Simulation summary

formula & system & method & remark & Δd_7,8/d_bulk (cation layers counted from the positive-polarization face) [%] \\
\hline
freestanding (101)-oriented ZrO2 thin film 8 cation layers thick, cut from the ferroelectric orthorhombic Pca2_1 phase & polar axis c, with 4 H2O taken up on each face and 1 × (H⁺ taken off on the positive face and H⁺ added on the negative face) per 37 Å² cell & r²SCAN+rVV10 & not checked against measurements & -1.0 \\
a free-standing (011) film of 8 cation layers cut from polar orthorhombic (Pca21) Hf0.5Zr0.5O2 & polar axis c, Hf and Zr in alternate planes, with 1 × (O replaced by 2 Cl) on each face per 37 Å² cell, faces named by its polarization as cut & r²SCAN+rVV10 & not checked against measurements; the film left that phase as it relaxed, and what it became depends on the search & -13.4 \\
freestanding (101)-oriented HfO2 thin film 8 cation layers thick, cut from the ferroelectric orthorhombic Pca2_1 phase & polar axis c, with 3 × (O replaced by NH) on each face per 36 Å² cell & r²SCAN+rVV10 & not checked against measurements; it may have no barrier to the lower form; only metastable & -11.7 \\